- Y4ScAs5 in I4/m, (100) surface, 9.0 Å film: LDA (remark: doubtful: it includes the strain energy of another functional's geometry) surface formation energy 1.19 J/m2
- cerium disilicide (CeSi2) in #141, (110) face, 7.1 Å film: r2SCAN surface formation energy 1.01 J/m2
- AgBi3O4Br2 in #38, (110) face, 3.9 Å film: vdW-DF2 (remark: doubtful: it includes the strain energy of another functional's geometry) surface formation energy 0.54 J/m2
- ScPd4Au3 in I4/mmm, (100) surface, 8.2 Å film: HISS (remark: doubtful: it includes the strain energy of another functional's geometry) surface formation energy 1.34 J/m2
- Mg3Gd in #225, (110) face, 5.1 Å film: HSE06 (remark: not the ground state; doubtful: it includes the strain energy of another functional's geometry) surface formation energy 0.83 J/m2
- ZrMoSi in #62, (100) face, 6.9 Å film: r2SCAN surface formation energy 3.01 J/m2
- BaPtTeO6 in P312, (11-20) surface, 7.9 Å film: HSE06 (remark: doubtful: the cells may differ in a second way, such as a distortion that only some of them made, so their differences needn't come from the stated change) surface formation energy 1.41 J/m2
- Hf2WTiO8 in #71, (010) face, 10.0 Å film: PBEsol surface formation energy 1.14 J/m2
- MgHf4Zr5 in #123, (110) face, 8.9 Å film: MACE-MPA-0 (machine-learned potential) surface formation energy 1.40 J/m2
- YbAu3 in #59, (001) face, 10.4 Å film: PBEsol surface formation energy 1.13 J/m2
- kotulskite (PdTe) in P63/mmc, (10-10) surface, 14.4 Å film: LDA (remark: doubtful: it includes the strain energy of another functional's geometry) surface formation energy 0.71 J/m2
- RbSb in #14, (010) face, 10.7 Å film: HSE06 (remark: doubtful: it includes the strain energy of another functional's geometry) surface formation energy 0.33 J/m2
- Rb3CrH6 in #225, (110) face, 6.2 Å film: SevenNet-0 (machine-learned potential) surface formation energy 0.09 J/m2
- CaTiIr2Ge in #119, (100) face, 6.0 Å film: HSE06 (remark: doubtful: it includes the strain energy of another functional's geometry) surface formation energy 1.42 J/m2
- InSnBi in #216, (110) face, 7.8 Å film: r2SCAN surface formation energy 0.23 J/m2
- Y3PSb2 in I4/mmm, (110) surface, 11.9 Å film: LDA (remark: doubtful: it includes the strain energy of another functional's geometry) surface formation energy 0.75 J/m2